Simulation summary

With DFT (r2SCAN), we obtain for Pt2Ge in P-3, no. 147 an E_f of -0.37 eV per atom.
Calculations on KCuSc2Se4 in Cmcm, no. 63 with r2SCAN+rVV10 yield a cell volume per atom of 22.7 Å^3/atom.
Calculations on GeSiS3 in P1 with G0W0@r2SCAN yield a calculated E_g (G0W0) of 2.96 eV.
Calculations on HfTaN in P4/nmm, no. 129 with DFT (r2SCAN) yield a net magnetization of 0.00 μB/atom.
With hybrid DFT (HSE06), we obtain for Sr3Sc4O9 in R3, no. 146 an E_f of -3.36 eV per atom.
With DFT (r2SCAN), we obtain for BaSrAlSbO6 in F-43m, no. 216 a net magnetization of 0.00 μB/atom.
With hybrid DFT (HSE06), we obtain for KTaMoO6 in Cc, no. 9 a cell volume per atom of 15.9 Å^3/atom.
Calculations on Cr4ZrN5 in C2/m, no. 12 with DFT (r2SCAN) yield a maximum local magnetic moment of 2.33 Bohr magnetons, a magnetization of 0.00 T, a magnitude of the spin polarization at the Fermi level of 0.00 % and a magnetic energy difference ΔE = E_other − E_FM (lowest-energy other order) of -63 meV per magnetic atom.